First-principles data

WN [#221], Cu interstitial (Cuᵢ) by r²SCAN -> Cu Bader charge 0.83 e, local magnetic moment on Cu 0.0 Bohr magnetons, Ω_rel 6.4 Å³, closest Cu-N contact 2.10 Å
HfC [#225], interstitial Cu (Cuᵢ) diffusion by r²SCAN -> Bader atomic charge of copper in the transition-state configuration -0.01 e, magnetic moment of Cu at the transition state 0.0 Bohr magnetons, relaxation volume at the saddle point 18.2 Å³, shortest Cu–C separation in the transition-state geometry 1.84 Å, shortest Cu–Hf separation in the transition-state geometry 2.16 Å
cuprite Cu₂O, O vacancy defect (VO), charge state 0 by r²SCAN (remark: the vacancy's electrons may be shared out unevenly) -> mean QTAIM charge q(Cu) of 4 atoms 1.5 Å from the centre of the defect 0.24 e, mean QTAIM charge q(O) of 4 atoms 3.4 Å from the centre of the defect -1.11 e, mean QTAIM charge q(Cu) of 8 atoms 3.5 Å from the centre of the defect 0.56 e
bare Cu(111) surface, surface Cu atom (bonded to 9 Cu, and to N of the adsorbate; 0.1 Å above the adsorbate-free surface's top heavy atom) beside intact adsorbed NH3, surface concentration Γ = 1.14 nm⁻² by r2SCAN on r2SCAN+rVV10 geometries -> Bader atomic charge q(Cu) in the electronic ground state 0.17 e, atoms-in-molecules (AIM) charge on Cu with the core vacancy present and its charge counted 0.67 e
one extra Cu atom in organosilicate glass (SiCOH) with a 1:1 methyl:Si ratio, net charge 0, mean of per-cell minimum-energy sites by r²SCAN (remark: the glass is a bond-switching model) -> net Bader charge of Cu 0.64 e, N↑ − N↓ 1 Bohr magnetons
RuAl [Pm-3m], Cu migration by the vacancy mechanism, on Al's site, paired with a vacancy of Al by r²SCAN (remark: a structure wasn't relaxed in its final electronic state) -> Bader atomic charge of copper in the transition-state configuration 0.05 e, magnetic moment of Cu at the transition state 0.02 Bohr magnetons, relaxation volume at the saddle point 0.0 Å³, shortest Cu–Ru separation in the transition-state geometry 2.54 Å, shortest Cu–Al separation in the transition-state geometry 2.94 Å
NiSi [#62], Cu diffusing by the vacancy mechanism, at a Ni lattice site with a paired Ni vacancy, cell axes ordered b < a < c by r²SCAN -> QTAIM charge of Cu in the ground-state configuration -0.19 e, μ(Cu) in the lowest-energy state 0.0 Bohr magnetons, ground-state relaxation volume -2.0 Å³, shortest Cu-Si distance in the lowest-energy state 2.31 Å, shortest Cu-Ni distance in the lowest-energy state 2.61 Å
TaN [#187], Cu diffusing by the vacancy mechanism, N-site substitutional–vacancy pair, vacancy also on the N site by r²SCAN -> QTAIM charge of Cu in the ground-state configuration -1.04 e, μ(Cu) in the lowest-energy state 0.0 Bohr magnetons, ground-state relaxation volume 10.4 Å³, shortest Cu-Ta distance in the lowest-energy state 2.28 Å, shortest Cu-N distance in the lowest-energy state 2.83 Å
Ti2AlN [P63/mmc], interstitial Cu by r²SCAN -> Cu Bader charge -2.60 e, local magnetic moment on Cu 0.0 Bohr magnetons, Ω_rel 9.0 Å³, closest Cu-Al contact 2.19 Å, closest Cu-Ti contact 2.78 Å
single interstitial Cu atom in a-Ru₃₇Ta₃₇N₂₆, relaxation started from the biggest holes in the network, averaged over sites by r²SCAN (remark: a learned potential made the glass) -> Bader effective charge of Cu at its stable site, positive for electron loss -0.07 e, V_Bader(Cu) at the energy minimum 12.1 Å³, local moment on the Cu atom at its resting site 0.0 Bohr magnetons, distance from Cu to its nearest neighbor at rest 2.03 Å
one Cu atom on free-standing graphene with a four-atom hole (one C and its three neighbours) whose 6 rim atoms each carry one H, where it lands by r2SCAN+rVV10 -> net Bader charge of Cu 0.50 e, Cu magnetic moment (Hirshfeld) 0.04 Bohr magnetons, N↑ − N↓ 1 Bohr magnetons, shortest copper–carbon distance 1.98 Å
one Cu atom on a substrate-free 1H-WSe₂ single layer with an isolated Se vacancy in the upper atomic plane of Se, in its adsorbed configuration, reached from the upper face by r2SCAN+rVV10 -> net Bader charge of Cu 0.00 e, Cu magnetic moment (Hirshfeld) 0.13 Bohr magnetons, N↑ − N↓ 1 Bohr magnetons, shortest copper–tungsten distance 2.56 Å
VN [#187], Cu diffusing by the vacancy mechanism, V-site substitutional–vacancy pair, vacancy also on the V site by r²SCAN (remark: a structure wasn't relaxed in its final electronic state) -> Bader atomic charge of copper in the transition-state configuration 0.59 e, magnetic moment of Cu at the transition state 0.02 Bohr magnetons, relaxation volume at the saddle point 1.3 Å³, shortest Cu–N separation in the transition-state geometry 1.97 Å, shortest Cu–V separation in the transition-state geometry 2.32 Å
Cu single atom on a free-standing 1H-TaS₂ monolayer with a single O-for-S substitution in the top S layer, adsorption geometry, approach from the underside by rev-vdW-DF2 -> net Bader charge of Cu 0.52 e, Cu magnetic moment (Hirshfeld) 0.00 Bohr magnetons, N↑ − N↓ 0 Bohr magnetons, shortest copper–sulfur distance 2.24 Å, shortest copper–tantalum distance 2.73 Å
single interstitial Cu atom in a-ZnSnO₃, charge q = +1, average of all cells by r²SCAN (remark: a learned potential made the glass) -> Q_Bader(Cu) at the saddle point of the migration path 0.77 e, M_tot at the migration TS 0 Bohr magnetons, closest-atom distance from Cu in the transition-state configuration for migration 1.84 Å, saddle-point strain energy of the amorphous network during migration 2.24 eV
TiC [#225], interstitial Cu (Cuᵢ) diffusion by r²SCAN -> QTAIM charge of Cu in the ground-state configuration -0.49 e, μ(Cu) in the lowest-energy state 0.0 Bohr magnetons, ground-state relaxation volume 16.4 Å³, shortest Cu-C distance in the lowest-energy state 1.99 Å, shortest Cu-Ti distance in the lowest-energy state 2.36 Å